Computed values

When Mn in dilute solid solution in laitakarite (Bi4Se3) is calculated with r2SCAN+rVV10 (remark: it replaces Bi; with a chemical potential of 0.0 eV for the replaced atom), the solution energy E_sol (elemental solute reference) is -0.76 eV.

We ran r2SCAN meta-GGA on the (100) surface of Heusler SnVCo2 (terminated by a half-occupied layer of Co over VSn) and found that its γ_surf is 2.3 J/m2.

When the Pr_Pm defect in monoclinic PmPr2Cs3S6 [C2/m, monoclinic] (growth conditions most conducive to defect formation) is calculated with r2SCAN+rVV10 with HSE06 band edges, the formation energy E_f of the defect with charge +2 for a Fermi level at the top of the valence band is 0.14 eV, the formation energy E_f of the defect with charge +1 for a Fermi level at the top of the valence band is -0.05 eV and the formation energy E_f of the defect with charge 0 for a Fermi level at the top of the valence band is 0.00 eV.

When the Al_Zr defect in scheelite-type ZrGeO4 (growth conditions most conducive to defect formation) is calculated with r2SCAN with HSE06 band edges (remark: further charges may be stable), the formation energy E_f of the defect with charge +3 for a Fermi level at the top of the valence band is 0.04 eV, the formation energy E_f of the defect with charge +2 for a Fermi level at the top of the valence band is 1.24 eV, the formation energy E_f of the defect with charge +1 for a Fermi level at the top of the valence band is 2.54 eV and the formation energy E_f of the defect with charge -1 for a Fermi level at the top of the valence band is 4.69 eV.

When arsenic diffusing interstitially in fluorite-type CaF2 [Fm-3m, cubic] (3+ charge state) is calculated with HSE06 hybrid DFT (remark: 3 of the search's elastic bands or relaxations gave no result, which could hide a lower path; r2SCAN's barrier changed by -0.37 eV from the smaller supercell to the larger, so it may not be converged in the cell's size; The lowest form's or the saddle's largest moves, in the smaller cell and then in HSE06, add up to over 0.8 Å, so HSE06's value is less sure), the three-dimensional migration energy is 2.40 eV.

When the N_Sb defect in cubic Rh3Pa3Sb4 [I-43d, cubic] (growth conditions most conducive to defect formation) is calculated with r2SCAN with HSE06 band edges, the formation energy E_f of the defect with charge +2 for a Fermi level at the top of the valence band is 2.58 eV.

We ran r2SCAN+U on the (001) surface of RbVO(PO4) [P212121] (ending in O over 2 O, from the bulk band edges) and found that its EA is 3.9 eV.

We ran r2SCAN+U on the (001) surface of tetragonal Ta2CoO6 [P42/mnm, tetragonal] (terminated by a half-occupied layer of CoO2 over TaO2) and found that its change in distance of the outermost Co atoms from the slab midplane on relaxation is 0.07 angstrom and its change in distance of the outermost O atoms from the slab midplane on relaxation is 0.08 angstrom.

When cubic ordered CdTe0.875Se0.125 [F-43m, cubic] is calculated with r2SCAN+rVV10, the mean atomic volume is 34 Å³/atom.

When the (001) surface of orthorhombic Al2Ba3P4 [Pnma, orthorhombic] (terminated by Ba over P) is calculated with r2SCAN+rVV10, the change in distance of the outermost Ba atoms from the slab midplane on relaxation is -0.26 angstrom.

When the (110) surface of Sc2S [P4/nmm] (ending in Sc2S over Sc2S) is calculated with r2SCAN meta-GGA, the change in distance of the outermost S atoms from the slab midplane on relaxation is 0.19 angstrom.

When the (010) surface of Ba3Sb4O [P21/c] (ending in BaSb over 2 Sb, from the bulk band edges) is calculated with HSE06 hybrid DFT, the EA is 2.7 eV.

When B on Si's site in AgAlSiSe4 [I-4] is calculated with r2SCAN+rVV10 with HSE06 band edges, the (-/0) charge transition level above the VBM is 0.21 eV and the (-/0) charge transition level below the CBM is 2.72 eV.

When Hf vacancy in HfSiO4 [I41/amd] is calculated with HSE06 hybrid DFT, the metastable (-/0) charge transition level above the VBM is 1.98 eV, the metastable (-/0) charge transition level below the CBM is 5.27 eV, the metastable (2-/-) charge transition level above the VBM is 1.55 eV, the metastable (2-/-) charge transition level below the CBM is 5.69 eV, the metastable (3-/2-) charge transition level above the VBM is 2.33 eV and the metastable (3-/2-) charge transition level below the CBM is 4.91 eV.

When the V_Li defect in cubic GaLiK2F6 [Fm-3m, cubic] is calculated with HSE06 hybrid DFT (remark: further charges may be stable), the (-/0) charge transition level above the VBM is 0.88 eV and the (-/0) charge transition level below the CBM is 8.15 eV.

We ran r2SCAN with HSE06 band edges on As on Si's site in BaSi2O5 [Pnma] (in the growth that favours it most) and found that its formation energy with the Fermi level at midgap is 1.64 eV.

When the F_Te defect in trigonal Mg2Na14Te9 [P-3, trigonal] (6g site at (0.05, 0.69, 0.66), under growth conditions most favorable to the defect) is calculated with r2SCAN+rVV10 with HSE06 band edges, the formation energy E_f of the defect with charge +1 for a Fermi level at the top of the valence band is -0.20 eV.

We ran r2SCAN+rVV10 on the (11-1) surface of β-Hg3K2Ge2S8 (terminated by a half-occupied layer of K over S and, on the other side, terminated by a half-occupied layer of K over K and S) and found that its surface energy γ̄ (mean of top and bottom surfaces) is 0.38 J/m2 and its average tensile surface stress (τ11 + τ22)/2 is 0.2 N/m.

When the (10-10) surface of NiAs-type BiNi (terminated by Bi over 2 Ni) is calculated with r2SCAN meta-GGA, the work function φ is 4.2 eV.

We ran HSE06 hybrid DFT on the (010) surface of monoclinic C16H10AgClN2O4 [Pc, monoclinic] (terminated by O over 2 H (out of C2H2N2), 2 C (out of C2H), ClO (out of C2H2ClO), C2H2O2, C2H2 (out of C2H2ClO), H (out of C2H), H, AgC2, 2 C, C2N2 (out of C2H2N2) and CH2, from the bulk band edges) and found that its IP is 7.7 eV.

When monoclinic PdGeSeS2 [C2/m, monoclinic] is calculated with r2SCAN+rVV10 with HSE06 band edges, the Fermi-level limit for hole doping measured upward from the top of the valence band is 0.16 eV and the n-type doping limit (E_CBM − EF) is -0.20 eV.

We ran r2SCAN meta-GGA on the (001) surface of tetragonal Fe2YB2 [I4/mmm, tetragonal] (terminated by a half-occupied layer of Y over B) and found that its γ_surf is 2.3 J/m2.

We ran HSE06 hybrid DFT on the (001) surface of LaYTe3 [Cmcm] (ending in half a plane of LaTe over Te, from the bulk band edges) and found that its IP is 4.8 eV.

We ran HSE06 hybrid DFT on the (10-14) surface of MgZnSeS [R3m] (ending in Mg over SeS, from the bulk band edges) and found that its EA is 3.0 eV.